First-principles data

DFT-LDA gives orthorhombic Br<sub>3</sub>ClV (Pmn2<sub>1</sub>) (at p = 2 GPa) a net spin moment of 0.20 μB per atom.